Crystal  System  Method  Remark  Result
amorphous In-Ga oxide (In:Ga = 1:5)  O atom (bonded to 1 In and 2 Ga; 3.18 Å from the defect) at an O vacancy with one H 3.0 Å away (charge -1; as H on metal; the missing O was bonded to 3 Ga; the metals nearest to the vacant site are Ga at 1.4 Å, Ga at 1.7 Å, Ga at 2.2 Å, Ga at 3.5 Å and Ga at 3.5 Å)  LAK on r²SCAN geometries  such values missed their lab check; a learned potential made the glass; metals trap two of the electrons, and in HSE06 such forms are almost never as stable as charge +1; includes a lasting rearrangement of the glass; the sign means little, as η is near 1  ¹⁷O quadrupole coupling C_Q (eQV_zz/h) 2.91 MHz
amorphous Ga-Zn oxide (Ga:Zn = 1:1)  O atom (bonded to 1 Ga and 3 Zn; 2.87 Å from the defect) at an O vacancy holding one H (charge +1; as H on metal; the missing O was bonded to 2 Ga and 1 Zn; nearest metals Ga at 1.8 Å, Zn at 2.1 Å, Ga at 2.8 Å, Zn at 2.9 Å and Ga at 3.2 Å)  r²SCAN  such values missed their lab check; a learned potential made the glass; the sign means little, as η is near 1  ¹⁷O quadrupole coupling C_Q (eQV_zz/h) -4.09 MHz; electric-field-gradient (EFG) asymmetry η 0.96
amorphous In-Ga-Zn-O (In:Ga:Zn = 1:3:6)  O atom (bonded to 4 Zn; 2.51 Å from the defect) at interstitial H (charge +1; as a hydroxyl; nearest metals Ga at 2.2 Å, Zn at 2.3 Å, Zn at 2.3 Å, Zn at 2.7 Å and Zn at 2.8 Å)  HSE06 on r²SCAN geometries  such values missed their lab check; a learned potential made the glass; includes a lasting rearrangement of the glass  ¹⁷O quadrupole coupling C_Q (eQV_zz/h) 1.39 MHz
amorphous In-Ga oxide (In:Ga = 3:1)  O atom (bonded to 3 In; 3.72 Å from the defect) at an O vacancy (charge +2; the missing O was bonded to 2 In and 2 Ga; nearest metals Ga at 2.2 Å, Ga at 2.3 Å, In at 2.3 Å, In at 2.4 Å and Ga at 3.6 Å)  r²SCAN  such values missed their lab check; a learned potential made the glass  ¹⁷O quadrupole coupling C_Q (eQV_zz/h) 5.67 MHz; electric-field-gradient (EFG) asymmetry η 0.30
amorphous In-Ga-Zn-O (In:Ga:Zn = 3:2:1)  O atom (bonded to 3 In; 3.42 Å from the defect) at interstitial H (charge -1; as a hydroxyl; nearest metals Ga at 2.4 Å, In at 2.7 Å, Ga at 2.8 Å, Ga at 3.0 Å and Ga at 3.0 Å)  r²SCAN  such values missed their lab check; a learned potential made the glass; metals trap two of the electrons, and in HSE06 such forms are almost never as stable as charge +1  ¹⁷O quadrupole coupling C_Q (eQV_zz/h) 5.98 MHz; electric-field-gradient (EFG) asymmetry η 0.21
In-Zn-O in the amorphous phase (In:Zn at. ratio 1:1)  O atom (bonded to 2 In and 2 Zn; 2.39 Å from the defect) at an O vacancy with one H 4.2 Å away (charge +1; as H on metal; the missing O was bonded to 3 In and 1 Zn; the metals nearest to the vacant site are In at 2.0 Å, In at 2.3 Å, In at 2.5 Å, Zn at 2.6 Å and Zn at 2.6 Å)  r²SCAN  such values missed their lab check; a learned potential made the glass  ¹⁷O quadrupole coupling C_Q (eQV_zz/h) 1.21 MHz; electric-field-gradient (EFG) asymmetry η 0.67
amorphous In-Ga-Zn oxide (In:Ga:Zn = 2:1:2)  O atom (bonded to 1 In and 2 Zn; to 2 In and 2 Zn without the defect; 3.03 Å from the defect) at interstitial H (charge -1; as H on metal; nearest metals Zn at 1.6 Å, In at 1.9 Å, Ga at 3.4 Å, Zn at 3.5 Å and Zn at 3.5 Å)  LAK on r²SCAN geometries  such values missed their lab check; a learned potential made the glass; usually not the lowest form at this charge; the sign means little, as η is near 1  ¹⁷O quadrupole coupling C_Q (eQV_zz/h) 3.51 MHz
glassy In₂O₃  O atom (bonded to 4 In; 3.67 Å from the defect) at interstitial H (charge -1; as H on metal; nearest metals In at 1.9 Å, In at 2.0 Å, In at 2.8 Å, In at 3.3 Å and In at 3.6 Å)  HSE06 on r²SCAN geometries  such values missed their lab check; a learned potential made the glass; usually not the lowest form at this charge; the sign means little, as η is near 1  ¹⁷O quadrupole coupling C_Q (eQV_zz/h) -1.30 MHz
Ga-Zn-O in the amorphous phase (Ga:Zn at. ratio 2:1)  O atom (neighbours Ga at 1.89 Å (which has 3 O), Ga at 1.89 Å (4 O), Zn at 1.95 Å (4 O); 3.06 Å from the defect) at an O vacancy (charge 0; the missing O was bonded to 3 Ga; nearest metals Ga at 1.3 Å, Ga at 1.8 Å, Ga at 2.9 Å, Zn at 3.4 Å and Ga at 3.5 Å)  HSE06 on r²SCAN geometries  such values missed their lab check; a learned potential made the glass; includes a lasting rearrangement of the glass  ¹⁷O quadrupole coupling C_Q (eQV_zz/h) 4.08 MHz; electric-field-gradient (EFG) asymmetry η 0.20
In-Ga-O in the amorphous phase (In:Ga at. ratio 2:1)  O atom (bonded to 2 In and 1 Ga; 3.58 Å from the defect) at an O vacancy with one H 4.4 Å away (charge +1; as H on metal; the missing O was bonded to 1 In and 2 Ga; the metals nearest to the vacant site are Ga at 2.1 Å, Ga at 2.5 Å, In at 2.7 Å, In at 3.1 Å and Ga at 3.2 Å)  r²SCAN  such values missed their lab check; a learned potential made the glass  ¹⁷O quadrupole coupling C_Q (eQV_zz/h) 4.11 MHz; electric-field-gradient (EFG) asymmetry η 0.29
glassy Ga₂O₃  O atom (bonded to 3 Ga at 1.86 to 1.93 Å), defect-free, melt-quenched sample 8  HSE06 on r²SCAN geometries  such values missed their lab check; a learned potential made the glass  ¹⁷O quadrupole coupling C_Q (eQV_zz/h) 6.33 MHz
amorphous In-Ga-Zn-O (In:Ga:Zn = 1:4:1)  O atom (bonded to 2 Ga and 1 Zn at 1.82 to 2.00 Å) (the lower in coupling of 2 such), defect-free, melt-quenched sample 4  r²SCAN  such values missed their lab check; a learned potential made the glass  ¹⁷O quadrupole coupling C_Q (eQV_zz/h) 4.70 MHz; electric-field-gradient (EFG) asymmetry η 0.66
In-Zn-O in the amorphous phase (In:Zn at. ratio 5:1)  O atom (bonded to 2 In and 1 Zn; 3.68 Å from the defect) at two interstitial H from a split H2 (charge 0; as one H on metal and a hydroxyl; the metals nearest to either H are In at 1.8 Å, Zn at 2.3 Å, In at 2.6 Å, In at 2.8 Å and In at 3.2 Å)  r²SCAN  such values missed their lab check; a learned potential made the glass  ¹⁷O quadrupole coupling C_Q (eQV_zz/h) 2.65 MHz; electric-field-gradient (EFG) asymmetry η 0.34
In-Ga-O in the amorphous phase (In:Ga at. ratio 1:2)  O atom (bonded to 1 In and 2 Ga; 3.85 Å from the defect) at interstitial H (charge -1; as a hydroxyl; nearest metals Ga at 2.3 Å, In at 2.5 Å, In at 2.5 Å, In at 2.8 Å and Ga at 3.1 Å)  r²SCAN  such values missed their lab check; a learned potential made the glass; metals trap two of the electrons, and in HSE06 such forms are almost never as stable as charge +1; includes a lasting rearrangement of the glass  ¹⁷O quadrupole coupling C_Q (eQV_zz/h) -5.39 MHz; electric-field-gradient (EFG) asymmetry η 0.88
amorphous In-Ga-Zn-O (In:Ga:Zn = 1:2:1)  O atom (bonded to 2 Ga and 1 Zn; 3.07 Å from the defect) at interstitial H (charge -1; as a hydroxyl; nearest metals Ga at 2.4 Å, Ga at 2.5 Å, In at 3.1 Å, Ga at 3.3 Å and Ga at 3.3 Å)  LAK on r²SCAN geometries  such values missed their lab check; a learned potential made the glass; metals trap two of the electrons, and in HSE06 such forms are almost never as stable as charge +1; includes a lasting rearrangement of the glass  ¹⁷O quadrupole coupling C_Q (eQV_zz/h) 3.95 MHz
In-Zn-O in the amorphous phase (In:Zn at. ratio 1:2)  O atom (bonded to 2 In and 2 Zn; 2.60 Å from the defect) at an O vacancy with two H 4.1 and 4.2 Å away (charge 0; as two H on metals; the missing O was bonded to 4 In; the metals nearest to the vacant site are In at 2.3 Å, In at 2.6 Å, In at 2.6 Å, In at 2.8 Å and Zn at 3.0 Å)  LAK on r²SCAN geometries  such values missed their lab check; a learned potential made the glass; the sign means little, as η is near 1  ¹⁷O quadrupole coupling C_Q (eQV_zz/h) -2.43 MHz
amorphous In-Ga-Zn-O (In:Ga:Zn = 1:3:2)  O atom (bonded to 2 In and 1 Ga; 2.37 Å from the defect) at interstitial H (charge +1; as a hydroxyl; nearest metals Ga at 2.4 Å, In at 2.6 Å, Ga at 2.7 Å, Zn at 2.9 Å and Ga at 3.2 Å)  r²SCAN  such values missed their lab check; a learned potential made the glass  ¹⁷O quadrupole coupling C_Q (eQV_zz/h) 3.66 MHz; electric-field-gradient (EFG) asymmetry η 0.66
Ga-Zn-O in the amorphous phase (Ga:Zn at. ratio 1:5)  O atom (bonded to 4 Zn; 2.71 Å from the defect) at interstitial H (charge -1; as H on metal; nearest metals Zn at 1.6 Å, Zn at 1.6 Å, Zn at 2.8 Å, Zn at 2.9 Å and Zn at 3.2 Å)  LAK on r²SCAN geometries  such values missed their lab check; a learned potential made the glass; usually not the lowest form at this charge; includes a lasting rearrangement of the glass; the sign means little, as η is near 1  ¹⁷O quadrupole coupling C_Q (eQV_zz/h) -1.56 MHz
amorphous In-Ga-Zn oxide (In:Ga:Zn = 4:1:1)  O atom (bonded to 1 In, 2 Ga and 1 Zn; 3.91 Å from the defect) at an O vacancy with one H 3.2 Å away (charge -1; as H on metal; the missing O was bonded to 2 In, 1 Ga and 1 Zn; the metals nearest to the vacant site are Ga at 1.5 Å, In at 1.9 Å, In at 2.1 Å, Ga at 3.7 Å and In at 3.8 Å)  HSE06 on r²SCAN geometries  such values missed their lab check; a learned potential made the glass; it may ionize in a larger cell; metals trap two of the electrons, and in HSE06 such forms are almost never as stable as charge +1; includes a lasting rearrangement of the glass  ¹⁷O quadrupole coupling C_Q (eQV_zz/h) 2.60 MHz
amorphous In-Ga-Zn-O (In:Ga:Zn = 2:3:1)  O atom (neighbours Ga at 1.94 Å (which has 3 O), Zn at 1.99 Å (4 O), In at 2.12 Å (5 O), In at 2.38 Å (4 O); 2.15 Å from the defect) at an O vacancy holding one H (charge -1; as H on metal; the missing O was bonded to 2 In and 1 Ga; nearest metals In at 1.6 Å, Ga at 2.4 Å, In at 2.4 Å, Ga at 2.8 Å and Zn at 3.1 Å)  LAK on r²SCAN geometries  such values missed their lab check; a learned potential made the glass; metals trap two of the electrons, and in HSE06 such forms are almost never as stable as charge +1  ¹⁷O quadrupole coupling C_Q (eQV_zz/h) -2.38 MHz; electric-field-gradient (EFG) asymmetry η 0.40
amorphous InGaZnO₄ quenched at 3 K/ps  O atom (bonded to 1 In, 1 Ga and 1 Zn; 2.39 Å from the defect) at an O vacancy with one H 3.4 Å away (charge -1; as H on metal; the missing O was bonded to 2 Ga and 2 Zn; the metals nearest to the vacant site are Zn at 1.3 Å, Zn at 1.6 Å, Ga at 2.3 Å, In at 2.8 Å and Ga at 3.2 Å)  HSE06 on r²SCAN geometries  such values missed their lab check; a learned potential made the glass; it may ionize in a larger cell; metals trap two of the electrons, and in HSE06 such forms are almost never as stable as charge +1  ¹⁷O quadrupole coupling C_Q (eQV_zz/h) -4.08 MHz
Ga-Zn-O in the amorphous phase (Ga:Zn at. ratio 5:1)  O atom (bonded to 3 Ga; 2.49 Å from the defect) at interstitial H (charge -1; as a hydroxyl; nearest metals Zn at 2.5 Å, Ga at 2.5 Å, Ga at 2.5 Å, Ga at 2.6 Å and Ga at 2.8 Å)  HSE06 on r²SCAN geometries  such values missed their lab check; a learned potential made the glass; metals trap two of the electrons; includes a lasting rearrangement of the glass  ¹⁷O quadrupole coupling C_Q (eQV_zz/h) 3.89 MHz
In-Ga-O in the amorphous phase (In:Ga at. ratio 1:1)  O atom (bonded to 2 In and 1 Ga; 2.51 Å from the defect) at an O vacancy (charge 0; the missing O was bonded to 1 In and 2 Ga; nearest metals Ga at 1.5 Å, Ga at 1.7 Å, In at 2.3 Å, In at 3.5 Å and In at 3.6 Å)  LAK on r²SCAN geometries  such values missed their lab check; a learned potential made the glass  ¹⁷O quadrupole coupling C_Q (eQV_zz/h) 5.26 MHz
In-Zn-O in the amorphous phase (In:Zn at. ratio 2:1)  O atom (bonded to 4 In; 3.56 Å from the defect) at an O vacancy holding two H (charge 0; as two H on metals; the missing O was bonded to 4 In; nearest metals In at 2.1 Å, In at 2.3 Å, In at 2.4 Å, In at 2.8 Å and Zn at 3.7 Å)  LAK on r²SCAN geometries  such values missed their lab check; a learned potential made the glass  ¹⁷O quadrupole coupling C_Q (eQV_zz/h) 2.51 MHz
amorphous In-Ga-Zn oxide (In:Ga:Zn = 2:1:3)  O atom (bonded to 1 In, 1 Ga and 2 Zn at 1.98 to 2.18 Å), defect-free, quenched sample 6  HSE06 on r²SCAN geometries  such values missed their lab check; a learned potential made the glass  ¹⁷O quadrupole coupling C_Q (eQV_zz/h) 4.54 MHz
amorphous In-Ga-Zn-O (In:Ga:Zn = 1:1:2)  O atom (bonded to 2 In and 1 Ga at 1.87 to 2.16 Å), defect-free, melt-quenched sample 8  HSE06 on r²SCAN geometries  such values missed their lab check; a learned potential made the glass  ¹⁷O quadrupole coupling C_Q (eQV_zz/h) 5.41 MHz
Ga-Zn-O in the amorphous phase (Ga:Zn at. ratio 1:2)  O atom (neighbours Ga at 1.83 Å (which has 4 O), Zn at 1.95 Å (4 O), Zn at 1.96 Å (4 O), Zn at 2.38 Å (4 O); 2.55 Å from the defect) at interstitial H (charge -1; as H on metal; nearest metals Zn at 1.7 Å, Zn at 1.8 Å, Zn at 1.9 Å, Zn at 2.6 Å and Zn at 3.3 Å)  HSE06 on r²SCAN geometries  such values missed their lab check; a learned potential made the glass; usually not the lowest form at this charge  ¹⁷O quadrupole coupling C_Q (eQV_zz/h) -3.97 MHz; electric-field-gradient (EFG) asymmetry η 0.50
amorphous In-Ga-Zn-O (In:Ga:Zn = 10:1:1)  O atom (bonded to 4 In; 3.93 Å from the defect) at an O vacancy with one H 3.1 Å away (charge -1; as H on metal; the missing O was bonded to 4 In; the metals nearest to the vacant site are In at 1.7 Å, In at 1.9 Å, In at 2.2 Å, In at 3.1 Å and In at 3.7 Å)  r²SCAN  such values missed their lab check; a learned potential made the glass; it may ionize in a larger cell; metals trap two of the electrons, and in HSE06 such forms are almost never as stable as charge +1  ¹⁷O quadrupole coupling C_Q (eQV_zz/h) 1.77 MHz; electric-field-gradient (EFG) asymmetry η 0.52
amorphous In-Ga-Zn oxide (In:Ga:Zn = 5:1:6)  O atom (bonded to 3 In and 1 Zn; 2.82 Å from the defect) at interstitial H (charge -1; as a hydroxyl; nearest metals Zn at 2.6 Å, In at 2.7 Å, Ga at 2.8 Å, In at 2.9 Å and In at 2.9 Å)  HSE06 on r²SCAN geometries  such values missed their lab check; a learned potential made the glass; it may ionize in a larger cell; metals trap two of the electrons, and in HSE06 such forms are almost never as stable as charge +1  ¹⁷O quadrupole coupling C_Q (eQV_zz/h) 1.62 MHz